When GdRuO4 (#14) is calculated with DFT-HSE06 (remark: not the ground state; doubtful), the calculated E_gap is 1.23 eV.
When MgTi5N6 (C2/m) is calculated with r2SCAN+D3(BJ)-ATM+SOC, the density of electronic states g(E) within roughly 0.4 eV on either side of the Fermi level is 0.309 states/eV per atom.
We ran MACE-MPA-0 (machine-learned potential) on La8Co3Pd (R-3m) and found that its elastic stiffness coefficient c44 is 14.43 GPa, its maximum zone-centre phonon frequency ω_max of the modelled cell is 151.5 cm^-1, its Poisson's ratio (Voigt–Reuss–Hill average) is 0.329, its polycrystalline longitudinal sound velocity is 2.680 km s⁻¹, its S-wave velocity of the polycrystalline material is 1.354 km s⁻¹ and its θD^el is 144.3 K.
When the ordered Ta0.5Nb0.5W (110) surface (#123) (9.1 Å slab) is calculated with DFT-PBEsol, the surface energy σ is 3.04 J/m².
We ran DFT (LDA) on K4CdBi2 (#166) and found that its effective mass of electrons is 0.16 m_e.
When the point defect Rb_{Na}[0] in RbNaCuP (#11) (32-site supercell, all Δμ = 0 relative to the elemental phases) is calculated with SevenNet-l3i5 (machine-learned potential) (remark: doubtful: it relaxed to a cell whose proportions differ from the given one's by over 8%), the formation enthalpy is 0.27 eV.
We ran DFT-r2SCAN on the (11-20) surface of CaVGe3 (P63/mmc) (6.1 Å film) (remark: doubtful: the cells may be in different spin or electronic states, so their differences needn't come from the stated change) and found that its density of electronic states g(E) within roughly 0.2 eV on either side of the Fermi level is 0.752 states/eV per atom.
We ran r2SCAN+D3(BJ) on the (100) surface of CaLa2As2 (P4/mbm) (4.0 Å film) and found that its work function φ is 3.08 eV.
We ran DFT-PBEsol on the point defect Vac_{B}[0] in CaRu2BGe2 (#123) (24 atoms per supercell) and found that its density of electronic states g(E) within roughly 0.4 eV on either side of the Fermi level is 0.354 states/eV per atom.
We ran DFT-r2SCAN on the BaCa3Pd (10-10) surface (#194) (7.0 Å slab) and found that its surface energy σ is 0.40 J/m².
When the point defect Si_{Ge} (8-fold site) in HfGe2 (#15) (site fraction 1/20) is calculated with DFT-PBEsol, the density of electronic states g(E) within roughly 0.4 eV on either side of the Fermi level is 0.288 states/eV per atom.
We ran DFT-PBEsol on a slab cut parallel to the (100) plane of Fe5Pt5Pd2 (thickness: approx. 12 Å, indexing: ordered cell) and found that its density of electronic states g(E) within roughly 0.2 eV on either side of the Fermi level is 0.932 states/eV per atom, its spin polarization near the Fermi level is -43.24 % and its maximum local spin moment is 3.128 μB.
When ScHfN2 (#166) is calculated with PET-OMat-S (machine-learned potential), the minimum optical phonon frequency ω_min at the Γ point (imaginary modes negative) is 173.1 cm^-1.
We ran DFT-PBEsol on the point defect Cu_{Al} in purple plague (AuAl2) (#225) (site fraction 1/32) (remark: doubtful) and found that its density of electronic states g(E) within roughly 0.4 eV on either side of the Fermi level is 0.346 states/eV per atom.
We ran DFT-PBEsol on LaLuO3 (#194) and found that its enthalpy of formation is -3.55 eV atom⁻¹.
When IrRh4Al5 (#123) is calculated with DFT-r2SCAN, the enthalpy of formation is -1.15 eV atom⁻¹.
When the Co3Pt5 (110) surface (#123) (3.8 Å slab) is calculated with DFT-r2SCAN, the work function φ is 5.33 eV.
When Ti2Rh6B (Fm-3m) is calculated with BLYP, the density of electronic states g(E) within roughly 0.2 eV on either side of the Fermi level is 0.604 states/eV per atom.
We ran DFT-HSE06 on the point defect C_{As} in Al3BP3As (#25) (site fraction 1/4) (remark: doubtful: it includes the strain energy of another functional's geometry) and found that its energy of substitution is 1.85 eV.
When the Nb6Ru7 (10-11) surface (#166) (8.7 Å slab) is calculated with DFT-HSE06, the work function φ is 3.99 eV.
We ran BEEF-vdW on the Sc2SiSe (11-20) surface (#166) (3.8 Å slab) and found that its VBM depth below vacuum is 4.57 eV.
When the ordered Cd0.2Hg0.8S (010) surface (#8) (4.2 Å slab) is calculated with DFT-HSE06, the surface energy σ is 0.18 J/m².
We ran DFT-r2SCAN on the point defect Ga_{Pb} in LiPbBr3 (#11) (site fraction 1/6) (remark: doubtful) and found that its calculated largest spacing between adjacent energy levels near the Fermi level is 1.323 eV.
When Ga3Al2B3P8 (#16) is calculated with MACE-MPA-0 (machine-learned potential), the bulk modulus B is 85 GPa.
We ran MS0 on SrCaNiZn (R3m) (remark: doubtful: it includes the strain energy of another functional's geometry) and found that its enthalpy of formation is -0.13 eV atom⁻¹.
When Y2MoWAs6 (#6) is calculated with DFT-r2SCAN, the volumetric mass density is 5.006 g/cm3, the mean nearest-neighbour (NN) spacing is 2.496 Å, the unit cell dimension a is 7.370 Å, the cell parameter along the b axis is 4.257 Å, the length of lattice vector c is 10.11 Å and the conventional-cell β is 108.4 deg.
We ran HSE06+D3 on a 2D form of N2S3Cl2 (#4) (3 monolayers) (remark: doubtful) and found that its VBM depth below vacuum is 6.44 eV.
When Nb5Ga4 (P63/mcm) is calculated with DFT-PBEsol, the density of electronic states g(E) within roughly 0.4 eV on either side of the Fermi level is 0.496 states/eV per atom.
We ran vdW-DF2 on the point defect Se_{S} (site 2 of 2) in Sc4CS3 (#139) (site fraction 1/12) (remark: doubtful: it includes the strain energy of another functional's geometry) and found that its energy of substitution is 1.19 eV.
We ran DFT-HSE06 on Si substituting for Ga (5-fold site) in Sr2MgGa3Al4 (C222) (1 in 9) and found that its density of electronic states g(E) within roughly 0.4 eV on either side of the Fermi level is 0.226 states/eV per atom.
We ran DFT-HSE06 on the Na3BrI2 (100) surface (#71) (11.0 Å slab) and found that its calculated minimum direct energy gap is 4.240 eV.
We ran HISS on ScMnSi (#129) and found that its net magnetic moment μ is 1.29 μB per atom.